Calculated properties

Q: What does transition-state theory on r2SCAN+rVV10 give for the reaction O-H* + SiMe2Cl2 → O-SiMe2Cl* + HCl (first ligand exchange) on amorphous SiO2 with a surface OH density of 4.1 nm⁻² (periodic cell with a 1.45 nm² cross section) (remark: this method missed its lab check on barriers; one patch of a glass that a learned potential made)?
A: The log10(r/s⁻¹) per free site from the gas at 1 Torr and 100 °C is -6.8, the log10(r/s⁻¹) per free site from the gas at 1 Torr and 200 °C is -5.3, the log10(r/s⁻¹) per free site from the gas at 1 Torr and 300 °C is -4.3, the log10(r/s⁻¹) per free site from the gas at 1 Torr and 400 °C is -3.6, the log10(k/s⁻¹) from the adsorbed state at 100 °C is -5.4 and the log10(k/s⁻¹) from the adsorbed state at 200 °C is -1.8.